Computed values

Task: estimate the MS-B86bl result for Al5NAs2Sb2 (space group Cm).
Answer: mean atomic volume 23.5 A^3/atom

Task: estimate the r2SCAN+rVV10 result for C6H4ClN3 (space group P-1) (at 1 GPa) (remark: doubtful).
Answer: hole effective mass (harmonic mean over directions) 3.540 m₀

Task: estimate the DFT (r2SCAN) result for Mn4AuC2As (space group P-6m2) (remark: doubtful).
Answer: electronic DOS in a window of about ±0.2 eV centered on the Fermi energy 0.368 states/eV per atom

Task: estimate the DFT (r2SCAN) result for Y6UO12 (space group R-3).
Answer: mean atomic volume 14.1 A^3/atom